Calculations on Ge₂Bi₂S₅ (P3̄m1, #164) with HLE16 yield an electron effective mass of 0.31 m₀.

With DFT-PBEsol, we obtain for HfZr2Pt3Zn3 (Amm2) a B_0 of 164 GPa.